First-principles data

AgCu2Sn (space group F-43m) by DFT (PBEsol) -> density of states within about 0.2 eV of the Fermi level 0.223 states/eV per atom, mean Fermi velocity 11.89 10⁵ m/s, elastic constant C11 104.3 GPa, elastic constant C12 119.2 GPa, elastic constant C44 35.31 GPa
Ta3As5 (space group Pmmm), at 4 GPa by DFT (PBE) -> density of states within about 0.2 eV of the Fermi level 0.539 states/eV per atom
Pb3HfTi2O9 (space group Pmm2) by DFT (PBE) (remark: doubtful) -> mean distance from the Hf site to its 5 nearest neighbours 2.047 Å
ordered Zr2Ga0.5Al0.5C (space group P-6m2) by DFT (PBE) -> lattice constant a 3.325 Å, lattice constant c 14.43 Å, density 5.835 g/cm³, mean distance to the nearest neighbour 2.480 Å
CrMnO4 (space group Cmmm) by DFT-LDA (remark: doubtful: it includes the strain energy of another functional's geometry) -> formation energy -2.05 eV per atom
Ba2SrTi3O9 (space group Cmmm), +1% biaxial strain in the (001) plane by SevenNet-l3i5 (machine-learned potential) -> volume 13.0 Å³ per atom
RuCo2IrSi8 (space group R3m) by DFT (PBE) -> density of states within about 0.4 eV of the Fermi level 0.379 states/eV per atom
tin monoxide (SnO), two-dimensional crystal, +1% uniaxial strain along a shortest lattice vector by MS2 -> ionization energy 5.79 eV